Calculated properties

With r²SCAN + a Boltzmann size-effect model, we obtain for dicopper antimonide (space group #129) (monocrystalline with (100) top facet, current flow along [010], zero surface specularity) (remark: not checked against measurements; its bulk resistivity comes from a calculation that missed its lab check) a thin-film resistivity at 295 K and 5 nm thickness of 19.9 uOhm cm, a thin-film resistivity at 295 K and 10 nm thickness of 14.4 uOhm cm and a thin-film resistivity at 295 K and 20 nm thickness of 11.4 uOhm cm. With PBEsol + a Boltzmann size-effect model, we obtain for PdBi (space group P63/mmc) (averaged over orientations, single crystal with fully diffuse surfaces) (remark: not checked against measurements; its bulk resistivity comes from a calculation that missed its lab check) a thin-film resistivity at 295 K and 5 nm thickness of 20.9 uOhm cm, a thin-film resistivity at 295 K and 10 nm thickness of 16.1 uOhm cm, a thin-film resistivity at 295 K and 20 nm thickness of 13.6 uOhm cm and a thin-film resistivity at 295 K and 50 nm thickness of 12.1 uOhm cm. Calculations on CoMo₂B₂ (space group #71) ((101)-oriented single crystal, current in the (101) plane at 90° to [111̄], completely diffuse boundary scattering at the surfaces) with r²SCAN + a Boltzmann size-effect model (remark: not checked against measurements; its bulk resistivity comes from a calculation that missed its lab check) yield a thin-film resistivity at 295 K and 5 nm thickness of 27.6 uOhm cm, a thin-film resistivity at 295 K and 10 nm thickness of 22.8 uOhm cm and a thin-film resistivity at 295 K and 20 nm thickness of 20.4 uOhm cm. Calculations on IrZr (space group #63) ((010)-oriented single crystal, current in the (010) plane at 90° to [100], completely diffuse boundary scattering at the surfaces) with r²SCAN + a Boltzmann size-effect model (remark: not checked against measurements; its bulk resistivity comes from a calculation that missed its lab check) yield a thin-film resistivity at 295 K and 5 nm thickness of 26.3 uOhm cm, a thin-film resistivity at 295 K and 10 nm thickness of 21.0 uOhm cm and a thin-film resistivity at 295 K and 20 nm thickness of 17.8 uOhm cm. With r²SCAN + a Boltzmann size-effect model, we obtain for InRuSc₂ (space group #123) ((111)-oriented single crystal, current in the (111) plane at 90° to [11̄0], completely diffuse boundary scattering at the surfaces) (remark: not checked against measurements; its bulk resistivity comes from a calculation that missed its lab check) a thin-film resistivity at 295 K and 5 nm thickness of 21.4 uOhm cm, a thin-film resistivity at 295 K and 10 nm thickness of 15.7 uOhm cm and a thin-film resistivity at 295 K and 20 nm thickness of 12.6 uOhm cm. With r²SCAN + a Boltzmann size-effect model, we obtain for FeB-type titanium monosilicide (space group #62) (monocrystalline with (111) top facet, current flow along [011̄], zero surface specularity) (remark: not checked against measurements; its bulk resistivity comes from a calculation that missed its lab check) a thin-film resistivity at 295 K and 5 nm thickness of 49.7 uOhm cm, a thin-film resistivity at 295 K and 10 nm thickness of 35.7 uOhm cm and a thin-film resistivity at 295 K and 20 nm thickness of 27.9 uOhm cm. Calculations on InMgLi₂ (space group #225) (monocrystalline with (111) top facet, current flow along [101̄], zero surface specularity) with r²SCAN + a Boltzmann size-effect model (remark: not checked against measurements; its bulk resistivity comes from a calculation that missed its lab check) yield a thin-film resistivity at 295 K and 5 nm thickness of 21.8 uOhm cm, a thin-film resistivity at 295 K and 10 nm thickness of 15.4 uOhm cm and a thin-film resistivity at 295 K and 20 nm thickness of 11.9 uOhm cm. With r²SCAN + a Boltzmann size-effect model, we obtain for α′-Ag3In (space group Pm-3m) ((001) top surface, current along [100], single crystal with fully diffuse surfaces) (remark: not checked against measurements; its bulk resistivity comes from a calculation that missed its lab check) a thin-film resistivity at 295 K and 5 nm thickness of 12.0 uOhm cm, a thin-film resistivity at 295 K and 10 nm thickness of 9.12 uOhm cm and a thin-film resistivity at 295 K and 20 nm thickness of 7.46 uOhm cm.